Computed values

When a surface Si atom (bonded to 4 Ni and Si, and to Cl of the adsorbate; 0.1 Å above the adsorbate-free surface's top heavy atom; one of 2 alike) beside reacted SOCl2 (split into OS (on Ni and Si) and 2 × Cl (on Si)) on bare NiSi(010), in the setting Pnma, whose b is the shortest axis (coverage 0.89 per nm²) is calculated with RPBE ΔSCF on r2SCAN+rVV10 geometries (remark: its lab check passed, but had no case like this; the thin slab distorts; the surface is metastable, as it has a lower form; other products may be lower), the Si 2p3/2 core-level binding energy (CLBE, Fermi-level reference, aligned to one measured peak) is 99.85 eV and the E_B(Si 2p3/2) − E_B(substrate Si 2p3/2) is 0.18 eV.